First-principles data

crystal & symmetry & system & theory & remark & result \\
\hline
Mg14MnBi intermetallic & P-6m2 & neutral Mg monovacancy (VMg) (next to 12 Mg), 32-atom simulation cell & HSE03 & - & density of states within about 0.4 eV of the Fermi level 0.407 states/eV per atom; spin polarisation near the Fermi level -6.74 %; net spin moment of the cell 8.117 μB; largest spin moment on one atom 4.594 μB \\
Ni5Si3 (nickel silicide) & P63/mcm & neutral Ni monovacancy (VNi) (5-fold site), 32-atom simulation cell & BEEF-vdW & doubtful: the average over energy may be far from the value at the Fermi level itself, and can even change the other way & density of states within about 0.4 eV of the Fermi level 0.379 states/eV per atom \\